Simulation summary

According to DFT-PBE, W2TeO9 [Cmmm] (remark: doubtful) has an electron band mass of 0.26 m_0.
According to mBJ, InGaAlAs3 [P3m1] has an electron band mass of 0.10 m_0.
At the DFT-PBE level, beta-sodium disulfide (at 4 GPa) shows an electron band mass of 0.54 m_0.
According to GLLB-SC, Ca2PbSnF8 [P4mm] has an electron band mass of 0.67 m_0.
According to rev-vdW-DF2, InGa2BN4 [P3m1] has an electron band mass of 0.18 m_0.
In the lab, unstrained In2O3 (cubic, Ia-3) shows an electron mass of 0.3 m_e. According to r²SCAN+rVV10, In2O3 [P3121] (+0.5% biaxial strain in the (11-20) plane) has an electron band mass of 0.14 m_0.
According to mBJ, Pb2BiTaO6 [R-3] has an electron band mass of 0.69 m_0.
In the lab, Nb2O5 (α) shows an electron mass of 4 m_e (oxygen-deficient, n-type, Seebeck effect). According to DFT-PBEsol, B-niobia (uniaxially strained by +1.6% along [010]) (remark: doubtful: differences from other cells or methods may come from unequal k-meshes, smearings or other settings) has an electron band mass of 1.24 m_0.
At the DFT-PBE level, In4GaP5 [Imm2] (+3% uniaxial strain along [001]) shows an electron band mass of 0.03 m_0.
In the lab, AgCl (Fm-3m) shows an electron mass of 0.43 m_e (polaron mass, cyclotron resonance). According to PBE+D3(BJ), rock-salt silver(I) chloride has an electron band mass of 0.27 m_0.
According to DFT-r2SCAN, a two-dimensional (2D) nanosheet of VReSe4 (at the lattice parameters of VReS4) has an electron band mass of 0.50 m_0.
At the DFT-r2SCAN level, scandium aluminate [R-3c] (at 15 GPa) shows an electron band mass of 2.22 m_0.
At the DFT-r2SCAN level, Pb2HfSnO6 [P4mm] shows an electron band mass of 0.34 m_0.
At the DFT-r2SCAN level, BAl2P2As [Imm2] (remark: doubtful) shows an electron band mass of 0.33 m_0.
At the rev-vdW-DF2 level, WMoSeTe2S [P3m1] (+1.5% biaxial strain in the (0001) plane) shows an electron band mass of 0.82 m_0.
According to DFT-PBE, cubic perovskite potassium nickel trifluoride [Pm-3m] (uniaxially strained by +1.2% along [110]) (remark: doubtful) has an electron band mass of 2.28 m_0.
At the DFT-PBEsol level, CdMnSeTe [R3m] (spins ferromagnetic) shows an electron band mass of 0.77 m_0.
At the vdW-DF-cx level, CaCl2-type calcium bromide [Pnnm] ((100) in-plane biaxial strain of -1.2%) shows an electron band mass of 0.81 m_0.
At the DFT (LDA) level, Li2PbNb2O7 [I4/mmm] shows an electron band mass of 0.42 m_0.
According to DFT (LDA), ordered AlP0.5As0.5 [R3m] has an electron band mass of 0.32 m_0.
According to DFT-r2SCAN, ordered Sc0.75In0.25N [P2_1/m] (uniaxially strained by -1.5% along [100]) has an electron band mass of 0.48 m_0.
At the DFT-PBE level, Rb4PtPdF12 [R-3m] shows an electron band mass of 5.00 m_0.
At the DFT-PBEsol level, ordered CdS0.5Se0.5 [Pm] shows an electron band mass of 0.08 m_0.
At the DFT-r2SCAN level, ordered Na0.5Li0.5O [P3m1] shows an electron band mass of 0.77 m_0.
According to DFT-PBEsol, Sc3InAl2N6 [P4mm] has an electron band mass of 0.23 m_0.
At the DFT-PBEsol level, a two-dimensional (2D) nanosheet of ordered MoS1.5Se0.5 (+2% equibiaxial in-plane strain) shows an electron band mass of 0.42 m_0.
According to AM05, Mg2HfSiO6 [Cc] has an electron band mass of 0.44 m_0.
At the DFT-PBEsol level, ordered In0.5Al0.5Sb [P-4m2] shows an electron band mass of 0.04 m_0.
At the DFT (LDA) level, Ge2SiN4 [Pm] (uniaxially strained by -1% along [010]) shows an electron band mass of 0.36 m_0.
According to DFT-r2SCAN, LuScSi2O7 [C2] has an electron band mass of 2.25 m_0.
According to MS2, ordered Ga0.75Al0.25P [Cm] ((010) in-plane biaxial strain of -2%) has an electron band mass of 0.36 m_0.
At the PBEsol+D3(BJ) level, zinc-blende aluminium phosphide (ε_biax = +1.6% in the (001) plane, all other strains zero) shows an electron band mass of 0.32 m_0.